Ca4Ti3O10 [No. 139], at a pressure of 10 GPa
functional: HSE06 hybrid DFT
computed smallest direct gap: 3.912 eV

Cd3CaO4 [Cmmm], +1% biaxial strain in the (001) plane
functional: HSE06 hybrid DFT
computed smallest direct gap: 1.543 eV
energy relative to the unstrained cell: 1.789 meV/atom
mean in-plane stress, positive in tension: 2.232 GPa